DFT results

Formula; Symmetry; Functional; Remark; me* [m_e]
AgAlGaKS4; I-4; DFT-PBEsol; -; 0.24
BrCl2CsHg; P2_1/m; DFT-r2SCAN; -; 0.73
AlAsGa3Sb3; Cm; AM05; doubtful: the gap is so narrow that the bands may be inverted; 0.12
F6FeSc; R-3; r²SCAN+rVV10; doubtful; 5.29
BCl2KMg2O3; R32; DFT-r2SCAN; -; 0.52
Ca2SeSnTe2; C2/m; DFT-PBEsol; doubtful: it relaxed to a cell whose proportions differ from the given one's by over 8%; 0.24
GeLaNO2; Imma; DFT-PBEsol; -; 0.76
Cd2Mg3Te6Zn; P3m1; DFT-PBEsol; -; 0.12